DFT results

At the rev-vdW-DF2 level, CHCHCCHO* → CHCHCCH* + O* on Ir(100) (remark: the barrier may be too low, as DFT didn't follow the whole path) shows a d(C–O) at the transition state for the bond being cleaved of 2.17 Å, a TS imaginary mode frequency with a frozen slab (absolute value) of 260 cm⁻¹, a transition-state net Bader charge of the adsorbate of -1.03 e and an E_ZPE(TS) − E_ZPE(IS) of -0.09 eV.
At the rev-vdW-DF2 level, the elementary step HCHO* → CH2* + O* over Mo(110) in the presence of 1.7 adsorbed PhEt molecules per nm² (1.75 nm² cell, PhEt: ethylbenzene) (remark: the search may have missed a lower arrangement of the layer) shows a d(C–O) at the transition state for the bond being cleaved of 1.89 Å, a TS imaginary mode frequency with a frozen slab (absolute value) of 498 cm⁻¹, a transition-state net Bader charge of the adsorbate of -1.31 e and an E_ZPE(TS) − E_ZPE(IS) of -0.07 eV.